crystal, case, method, remark, classical turning point at 1 eV [Å], classical turning point at 3 eV [Å], classical turning point at 10 eV [Å], classical turning point at 30 eV [Å], classical turning point at 100 eV [Å], classical turning point at 300 eV [Å]
tellurium–mercury neutral-atom pair in isolation, "head-on approach along the lowest potential curve found, at the stated c.m. energy", scalar-relativistic r²SCAN, not checked against measurements, 2.183, 2.028, 1.803, 1.562, 1.284, 1.037